Computed values

Calculations on the Ge_Zr-Nb_Zr associate in monoclinic zirconium(IV) oxide (P2₁/c, no. 14) (charge -2, spin 1/2, about C1 symmetry, nucleus: Zr with 7 O at 2.05 to 2.28 Å, 3.42 Å from the atom with the most spin) with DD-PBE0 on HSE06 geometries (remark: hardly checked against measurements for such a metal; the isotropic part is numerically unsure by about 3 MHz; the isotropic part lacks core polarization) yield a ⁹¹Zr Fermi contact term A_iso of -11.9 MHz.